First-principles data

[transition-state theory on r²SCAN+rVV10 (no better than guessing on published processes)] clean tungsten (110) versus OH-terminated amorphous SiO2 (4.1 OH/nm²), initial uptake of isopropoxodimethylaluminium with no inhibitor, precursor pressure of 10 Pa (remark: this method missed its lab check on sticking probabilities; first steps on ideal surfaces, not a film's selectivity; one patch of a glass that a learned potential made; the reference surface relaxed to a lower form; the slab has a lower form; this approach missed its lab check on selectivity; uptake on SiO2 may be too high; uptake on W(110) may be too high): log10 of the uptake rate on W(110) over that on SiO2 (150 °C) = 0.0, log10 of the uptake rate on W(110) over that on SiO2 (250 °C) = 0.0, log10 of the uptake rate on W(110) over that on SiO2 (350 °C) = 0.0